Simulation summary

[RPBE] migration of Ti atoms through the bulk rhodium lattice (remark: the same calculation in r2SCAN missed its lab check): energy of the substitutional Ti above the most stable state of Ti there = 0.00 eV, energy of the pair of substitutional Ti and a vacancy on Rh sites above the most stable state of Ti there = 1.62 eV